crystal  case  functional  remark  Hf 4f7/2 BE (vs. E_vac of the adsorbate-free surface, one-point calibration to experiment) [eV]
amorphous HfO2 surface at a coverage of 6.7 OH per nm²  surface Hf atom (bonded to 6 O, and to N of the adsorbate; 3.2 Å below the adsorbate-free surface's top heavy atom) beside intact adsorbed trimethyl(pyrrolidino)silane, θ = 0.84 nm⁻²  PBEsol ΔSCF on r2SCAN+rVV10 geometries  its lab check passed, but had no case like this; one small patch, and a learned potential made the glass; its calibration, in a metal, may not carry over; less sure for a transition metal in a compound  20.44